Calculated properties

| Formula | Symmetry | Case | Theory | Remark | Result | measured |
|---|---|---|---|---|---|---|
| ordered Ga0.6Al0.4P | Cm | - | PBEsol+D3(BJ) | - | calculated widest gap near the Fermi level 1.433 eV; calculated gap between filled and empty levels 1.433 eV | - |
| Ba5SrO6 | C2/m | K substitutional on Ba (site 1 of 3), 1 in every 10 substituted | HSE06 | doubtful: the cells may be in different spin or electronic states, so their differences needn't come from the stated change | calculated widest gap near the Fermi level 3.380 eV; net spin moment of the cell 1 μB; largest spin moment on one atom 0.191 μB | - |
| ordered Ge1.5Si1.5N4 | C2 | neutral O at an interstitial site, supercell of 28 atoms | HSE06@PBE | - | calculated widest gap near the Fermi level 3.881 eV; calculated gap between filled and empty levels 3.881 eV | - |
| BaSrTi2O6 | R3m | - | HSE06 | - | calculated widest gap near the Fermi level 3.508 eV; calculated gap between filled and empty levels 3.508 eV | Ba0.5Sr0.5TiO3 (alloy, Pm-3m): optical gap = 3.96 eV (film) |
| ordered MoS0.5Se1.5 | P3m1 | - | MS2 | - | calculated widest gap near the Fermi level 0.884 eV; calculated gap between filled and empty levels 0.884 eV | - |
| TaNbO5 | P2/m | - | PBE | - | calculated widest gap near the Fermi level 2.849 eV; calculated gap between filled and empty levels 2.849 eV | - |
| Cd3S2Se | P3m1 | neutral Cd interstitial, supercell of 24 atoms | PBE+D3(BJ) | - | calculated widest gap near the Fermi level 0.315 eV; calculated gap between filled and empty levels 0.000 eV | - |
| ordered Hf0.5Zr0.5O2 | P21/m | neutral Hf vacancy, supercell of 24 atoms | PBEsol | doubtful: the moment doesn't fit the electron count, so bands are partly filled on this k-mesh | calculated widest gap near the Fermi level 3.722 eV; calculated gap between filled and empty levels 0.000 eV | - |
| cristobalite-type BAsO4 | - | - | r²SCAN | - | calculated widest gap near the Fermi level 5.362 eV; calculated gap between filled and empty levels 5.362 eV | - |
| ordered Hf0.25Ti0.75O2 | C222 | neutral Ti interstitial, supercell of 36 atoms | r²SCAN | - | calculated widest gap near the Fermi level 2.860 eV; calculated gap between filled and empty levels 0.060 eV | - |
| ordered Rb2S0.5Te0.5 | R-3m | neutral S vacancy, supercell of 24 atoms | HSE06@PBE | - | calculated widest gap near the Fermi level 1.421 eV; calculated gap between filled and empty levels 1.057 eV | - |
| InGa3Se3S | P3m1 | neutral S vacancy, +2% biaxial strain in the (0001) plane of the ordered structure, 32-atom supercell | HSE06@PBE | - | calculated widest gap near the Fermi level 0.583 eV; calculated gap between filled and empty levels 0.443 eV | - |